## Ti7Co6 (R-3m), (10-11) surface, 8.3 Å film
MEAM (force field) results
E_surf: 2.71 J/m²